{"compound": "orthorhombic Ti3SnO8 (0 1 0)", "space_group": "Cmmm", "method": "r2SCAN meta-GGA", "surface energy per unit area [J/m^2]": 0.72}
{"compound": "tetragonal AgInSiSe4", "space_group": "I-4", "method": "HSE06 hybrid DFT", "net magnetic moment μ [μB/atom]": 0.00}